Computed values

Formula & Space group & Case & Method & Remark & Result \\
\hline
monoclinic hafnia & P2$_1$/c & Hf-site Si (Si$_{\mathrm{Hf}}$), net spin 1 μB at charge +1 and 0 μB at charge 0 & DD-r²SCAN & such values missed their lab check & vertical emission energy if radiative (electron capture at charge +1) 3.81 eV \\
α-quartz silica & - & complex formed by a H interstitial and a native O interstitial (H$_{\mathrm{i}}$–O$_{\mathrm{i}}$), net spin 0 μB at charge +1 and 1 μB at charge 0, in a metastable form at charge 0 & HSE06 & a lower electronic state was found; such energies were too low in their lab check & vertical emission energy if radiative (electron capture at charge +1) 0.33 eV; vertical photoionization energy (hole release from charge +1) 7.49 eV \\
α-gallium nitride & - & complex formed by a N vacancy and a H interstitial (V$_{\mathrm{N}}$–H$_{\mathrm{i}}$), net spin 1 μB at charge +1 and 0 μB at charge 0 & DD-r²SCAN & one charge is never the lowest (negative U); such values missed their lab check & vertical emission energy if radiative (electron capture at charge +1) 0.23 eV; vertical photoionization energy (electron release from charge 0) 2.44 eV; vertical emission energy if radiative (hole capture at charge 0) 1.25 eV; vertical photoionization energy (hole release from charge +1) 3.46 eV \\
c-silicon & - & Au substitutional (Au$_{\mathrm{Si}}$), net spin 2 μB at charge +1 and 1 μB at charge 0 & r2SCAN & the spin is unsure; a lower electronic state was found; such energies were too low in their lab check & vertical emission energy if radiative (electron capture at charge +1) 0.57 eV; vertical photoionization energy (electron release from charge 0) 0.74 eV; vertical photoionization energy (hole release from charge +1) 0.20 eV \\
β-silicon nitride & - & Si-site Pt (Pt$_{\mathrm{Si}}$), net spin 0 μB at charge -2 and 1 μB at charge -3 & DD-r²SCAN & the spin is unsure; such values missed their lab check & vertical emission energy if radiative (electron capture at charge -2) 1.57 eV; vertical photoionization energy (electron release from charge -3) 3.98 eV; vertical emission energy if radiative (hole capture at charge -3) 2.97 eV; vertical photoionization energy (hole release from charge -2) 5.38 eV \\
4H-SiC & P63mc & Pd on Si's site, on the hexagonal site of Si, net spin 2 μB at charge 0 and 3 μB at charge -1 & HSE06 & such energies were too low in their lab check & vertical emission energy if radiative (electron capture at charge 0) 1.35 eV; vertical photoionization energy (electron release from charge -1) 1.92 eV; vertical emission energy if radiative (hole capture at charge -1) 1.22 eV; vertical photoionization energy (hole release from charge 0) 1.79 eV \\